Calculated properties

GeO<sub>2</sub> with an amorphous structure, reaction Ge-O + H2 → Ge-H + H-O of one molecule with one Ge-O bond, attack at Ge 4-fold coordinated by O, leaving O 2-fold coordinated by Ge with a 114° bond angle, one 1.77 Å bond chosen for low TS and product energies | r2SCAN+rVV10 (remark: this method missed its lab check on reaction energies; a learned potential made the glass; reducing the cations instead may be far more favourable) | ΔG<sub>r</sub> (T = 25 °C, p<sub>i</sub> = 1 bar for every gas): -0.21 eV | ΔG<sub>r</sub> (T = 400 °C, p<sub>i</sub> = 1 bar for every gas): 0.26 eV | ΔG<sub>r</sub> (T = 900 °C, p<sub>i</sub> = 1 bar for every gas): 0.90 eV
CaMgSi<sub>2</sub>O<sub>6</sub> with an amorphous structure, reaction Si-O + H2O → Si-OH + H-O of one molecule with one Si-O bond, one 1.91 Å bond screened for low product energy, nearest neighbours 5 O for the attacked Si and 2 Si plus 1 Mg for the leaving O, whose remaining bonds lie 93° and 138° from this one | r2SCAN+rVV10 (remark: this method missed its lab check on reaction energies; a learned potential made the glass; other bonds change too; the search is unsure in glasses with a metal) | ΔG<sub>r</sub> (T = 25 °C, p<sub>i</sub> = 1 bar for every gas): -0.52 eV | ΔG<sub>r</sub> (T = 400 °C, p<sub>i</sub> = 1 bar for every gas): 0.15 eV | ΔG<sub>r</sub> (T = 900 °C, p<sub>i</sub> = 1 bar for every gas): 1.01 eV
amorphous hydrogenated silicon carbonitride (a-SiCN:H) containing 39 at.% hydrogen (Si<sub>36</sub>N<sub>22</sub>C<sub>28</sub>H<sub>54</sub> model), reaction Si-CH3 + HCl → Si-Cl + CH4 of one molecule with one Si-CH3 bond, one typical scissile bond (1.87 Å), attack at Si bearing 1 H and 3 C, leaving-group C attached to 3 H and 1 Si at 105°, 113° and 114° to the scissile bond | r2SCAN+rVV10 (remark: this method missed its lab check on reaction energies; the glass is a bond-switching model) | Δ<sub>r</sub>G at 25 °C and gas partial pressures of 1 bar each, with the by-product released as a gas: -1.14 eV | Δ<sub>r</sub>G at 400 °C and gas partial pressures of 1 bar each, with the by-product released as a gas: -1.11 eV | Δ<sub>r</sub>G at 900 °C and gas partial pressures of 1 bar each, with the by-product released as a gas: -1.04 eV
SiN:H (amorphous, H content 20 at.%, model Si<sub>44</sub>N<sub>62</sub>H<sub>26</sub>), reaction Si-N + H2 → Si-H + H-N of one molecule with one Si-N bond, one representative bond, d(Si–N) = 1.71 Å, forming ∠Si–N–Si = 117° and 126°, attacked Si bound to 4 N, leaving N to 3 Si | r2SCAN+rVV10 (remark: this method missed its lab check on reaction energies; the glass is a bond-switching model; the attacked bond doesn't fully break) | ΔG<sub>r</sub> (T = 25 °C, p<sub>i</sub> = 1 bar for every gas): 2.61 eV | ΔG<sub>r</sub> (T = 400 °C, p<sub>i</sub> = 1 bar for every gas): 3.12 eV | ΔG<sub>r</sub> (T = 900 °C, p<sub>i</sub> = 1 bar for every gas): 3.83 eV
amorphous Si2N2O, reaction Si-N + HBr → Si-Br + H-N of one molecule with one Si-N bond, at one 1.75 Å bond picked as typical, with the attacked Si bonded to 2 O and 2 N, and the leaving N to 3 Si at angles of 131° and 132° to the bond | r2SCAN+rVV10 (remark: this method missed its lab check on reaction energies; a learned potential made the glass) | ΔG<sub>r</sub> (T = 25 °C, p<sub>i</sub> = 1 bar for every gas): 2.44 eV | ΔG<sub>r</sub> (T = 400 °C, p<sub>i</sub> = 1 bar for every gas): 3.06 eV | ΔG<sub>r</sub> (T = 900 °C, p<sub>i</sub> = 1 bar for every gas): 3.85 eV
amorphous SiO2 with one OH group to six Si (modelled as Si36O75H6), reaction Si-OH + NH3 → Si-NH2 + H2O of one molecule with one Si-OH bond, at one 1.61 Å bond picked as typical, with the attacked Si bonded to 4 O, and the leaving O to 1 H and 1 Si at an angle of 123° to the bond | r2SCAN+rVV10 (remark: this method missed its lab check on reaction energies; the glass is a bond-switching model) | Δ<sub>r</sub>G at 25 °C and gas partial pressures of 1 bar each, with the by-product released as a gas: 0.43 eV | Δ<sub>r</sub>G at 400 °C and gas partial pressures of 1 bar each, with the by-product released as a gas: 0.37 eV | Δ<sub>r</sub>G at 900 °C and gas partial pressures of 1 bar each, with the by-product released as a gas: 0.29 eV
organosilicate glass (SiCOH) with one methyl group to each Si (modelled as Si22C22O33H66), reaction Si-CH3 + HF → Si-F + CH4 of one molecule with one Si-CH3 bond, at one 1.86 Å bond picked for a low transition state, with the attacked Si bonded to 2 O and 2 C, and the leaving C to 3 H and 1 Si at angles of 110°, 111° and 112° to the bond | r2SCAN+rVV10 (remark: this method missed its lab check on reaction energies; the glass is a bond-switching model) | Δ<sub>r</sub>G at 25 °C and gas partial pressures of 1 bar each, with the by-product released as a gas: -1.64 eV | Δ<sub>r</sub>G at 400 °C and gas partial pressures of 1 bar each, with the by-product released as a gas: -1.61 eV | Δ<sub>r</sub>G at 900 °C and gas partial pressures of 1 bar each, with the by-product released as a gas: -1.54 eV
Y<sub>2</sub>Si<sub>2</sub>O<sub>7</sub> with an amorphous structure, reaction Y-O + H2O → Y-OH + H-O of one molecule with one Y-O bond, attack at the Y of one YO7 unit, on a typical 2.31 Å bond whose leaving O is linked to 1 Si and 2 Y at 87° and 127° to it | r2SCAN+rVV10 (remark: this method missed its lab check on reaction energies; a learned potential made the glass; other bonds change too; the search is unsure in glasses with a metal; the attacked bond doesn't fully break) | ΔG<sub>r</sub> (T = 25 °C, p<sub>i</sub> = 1 bar for every gas): 0.47 eV | ΔG<sub>r</sub> (T = 400 °C, p<sub>i</sub> = 1 bar for every gas): 1.11 eV | ΔG<sub>r</sub> (T = 900 °C, p<sub>i</sub> = 1 bar for every gas): 1.91 eV
amorphous SiBCN with 8 at.% H (Si<sub>28</sub>B<sub>24</sub>N<sub>54</sub>C<sub>8</sub>H<sub>10</sub> model), reaction B-C + NH3 → B-NH2 + H-C of one molecule with one B-C bond, one typical scissile bond (1.55 Å), attack at B bearing 2 N and 1 C, leaving-group C attached to 2 B and 2 Si at 99°, 111° and 118° to the scissile bond | r2SCAN+rVV10 (remark: this method missed its lab check on reaction energies; the glass is a bond-switching model; this glass's gap and easiest reactions may be those of defects) | ΔG<sub>r</sub> (T = 25 °C, p<sub>i</sub> = 1 bar for every gas): 0.60 eV | ΔG<sub>r</sub> (T = 400 °C, p<sub>i</sub> = 1 bar for every gas): 1.24 eV | ΔG<sub>r</sub> (T = 900 °C, p<sub>i</sub> = 1 bar for every gas): 2.06 eV
fluorosilicate glass (SiOF) with 7 atomic percent fluorine (model composition Si<sub>36</sub>F<sub>8</sub>O<sub>68</sub>), reaction Si-F + HBr → Si-Br + HF of one molecule with one Si-F bond, for one reaction site picked to give a low-energy product, where F bonded to 1 Si is displaced from Si bonded to 1 F and 3 O, breaking a 1.58 Å bond | r2SCAN+rVV10 (remark: this method missed its lab check on reaction energies; the glass is a bond-switching model) | Δ<sub>r</sub>G at 25 °C and gas partial pressures of 1 bar each, with the by-product released as a gas: 0.55 eV | Δ<sub>r</sub>G at 400 °C and gas partial pressures of 1 bar each, with the by-product released as a gas: 0.55 eV | Δ<sub>r</sub>G at 900 °C and gas partial pressures of 1 bar each, with the by-product released as a gas: 0.54 eV
Y<sub>2</sub>O<sub>3</sub> with an amorphous structure, reaction Y-O + H2O → Y-OH + H-O of one molecule with one Y-O bond, at one 2.27 Å bond picked for a low product and as typical, with the attacked Y bonded to 7 O, and the leaving O to 4 Y at angles of 93°, 123° and 133° to the bond | r2SCAN+rVV10 (remark: this method missed its lab check on reaction energies; a learned potential made the glass; other bonds change too; the search is unsure in glasses with a metal; the attacked bond doesn't fully break) | ΔG<sub>r</sub> (T = 25 °C, p<sub>i</sub> = 1 bar for every gas): -1.06 eV | ΔG<sub>r</sub> (T = 400 °C, p<sub>i</sub> = 1 bar for every gas): -0.43 eV | ΔG<sub>r</sub> (T = 900 °C, p<sub>i</sub> = 1 bar for every gas): 0.37 eV
amorphous SiOCN with 11 at.% H (Si<sub>40</sub>O<sub>40</sub>N<sub>18</sub>C<sub>10</sub>H<sub>14</sub> model), reaction Si-C + NH3 → Si-NH2 + H-C of one molecule with one Si-C bond, at one 1.98 Å bond picked for a low transition state and for a low product, with the attacked Si bonded to 2 O, 1 N and 1 C, and the leaving C to 2 H and 2 Si at angles of 97°, 109° and 140° to the bond | r2SCAN+rVV10 (remark: this method missed its lab check on reaction energies; the glass is a bond-switching model) | ΔG<sub>r</sub> (T = 25 °C, p<sub>i</sub> = 1 bar for every gas): -2.06 eV | ΔG<sub>r</sub> (T = 400 °C, p<sub>i</sub> = 1 bar for every gas): -1.50 eV | ΔG<sub>r</sub> (T = 900 °C, p<sub>i</sub> = 1 bar for every gas): -0.81 eV
BPSG with an atomic ratio B:P:Si = 3:2:14 (modeled as Si<sub>28</sub>B<sub>6</sub>P<sub>4</sub>O<sub>75</sub>), reaction P=O + HF → P(F)-OH of one molecule with one P=O bond, at one 1.46 Å bond picked for a low transition state and for a low product, with the attacked P bonded to 4 O, and the double bond's O to 1 P | r2SCAN+rVV10 (remark: this method missed its lab check on reaction energies; the glass is a bond-switching model) | ΔG<sub>r</sub> (T = 25 °C, p<sub>i</sub> = 1 bar for every gas): -0.06 eV | ΔG<sub>r</sub> (T = 400 °C, p<sub>i</sub> = 1 bar for every gas): 0.55 eV | ΔG<sub>r</sub> (T = 900 °C, p<sub>i</sub> = 1 bar for every gas): 1.35 eV
amorphous Si3N4, reaction Si-N + NH3 → Si-NH2 + H-N of one molecule with one Si-N bond, at one 1.74 Å bond picked as typical, with the attacked Si bonded to 4 N, and the leaving N to 3 Si at angles of 109° and 130° to the bond | r2SCAN+rVV10 (remark: this method missed its lab check on reaction energies; a learned potential made the glass; other bonds change too; the attacked bond doesn't fully break) | ΔG<sub>r</sub> (T = 25 °C, p<sub>i</sub> = 1 bar for every gas): 2.20 eV | ΔG<sub>r</sub> (T = 400 °C, p<sub>i</sub> = 1 bar for every gas): 2.88 eV | ΔG<sub>r</sub> (T = 900 °C, p<sub>i</sub> = 1 bar for every gas): 3.75 eV
x = 1.5 composition of a-SiOₓ modeled by Si<sub>44</sub>O<sub>66</sub>, reaction Si-O + HF → Si-F + H-O of one molecule with one Si-O bond, one bond picked for low TS energy, r = 1.65 Å, attacked Si coordination: 3 O + 1 Si, leaving O coordination: 2 Si, angle at leaving atom: 136° | r2SCAN+rVV10 (remark: this method missed its lab check on reaction energies; the glass is a bond-switching model) | ΔG<sub>r</sub> (T = 25 °C, p<sub>i</sub> = 1 bar for every gas): 0.18 eV | ΔG<sub>r</sub> (T = 400 °C, p<sub>i</sub> = 1 bar for every gas): 0.72 eV | ΔG<sub>r</sub> (T = 900 °C, p<sub>i</sub> = 1 bar for every gas): 1.41 eV
Zr<sub>2</sub>Al<sub>2</sub>O<sub>7</sub> with an amorphous structure, reaction Al-O + H2O → Al-OH + H-O of one molecule with one Al-O bond, one site chosen for a low-lying TS, bond length 1.75 Å, attacked Al neighbors: 4 O, leaving O neighbors: 2 Al + 1 Zr, angles to the bond: 108°, 112° | r2SCAN+rVV10 (remark: this method missed its lab check on reaction energies; a learned potential made the glass; other bonds change too; the search is unsure in glasses with a metal; the molecule falls apart with no barrier; the attacked bond doesn't fully break) | ΔG<sub>r</sub> (T = 25 °C, p<sub>i</sub> = 1 bar for every gas): 0.11 eV | ΔG<sub>r</sub> (T = 400 °C, p<sub>i</sub> = 1 bar for every gas): 0.76 eV | ΔG<sub>r</sub> (T = 900 °C, p<sub>i</sub> = 1 bar for every gas): 1.61 eV